{"compound": "AgLi₂I₃", "space_group": "No. 164", "method": "HSE06", "theoretical E_gap [eV]": 3.62}
{"compound": "Ni₂ZrSi₂", "space_group": "No. 139", "method": "PBE", "theoretical E_gap [eV]": 0.00}
{"compound": "TlK₂H₃S₃", "space_group": "No. 146", "system": "start: HSE06", "method": "GW (G0W0@HSE06)", "theoretical E_gap [eV]": 4.54}
{"compound": "VRbF₄", "space_group": "No. 63", "method": "r2SCAN+U", "theoretical E_gap [eV]": 1.72}
{"compound": "BiCaCs", "space_group": "No. 129", "system": "start: HSE06", "method": "GW (G0W0@HSE06)", "theoretical E_gap [eV]": 2.14}
{"compound": "NaMgBi", "space_group": "P4/nmm", "method": "HSE06", "theoretical E_gap [eV]": 0.67}
{"compound": "MnLiAs", "space_group": "No. 129", "method": "HSE06", "theoretical E_gap [eV]": 1.38}
{"compound": "MgPb₂F₆", "space_group": "No. 147", "method": "r2SCAN", "theoretical E_gap [eV]": 5.22}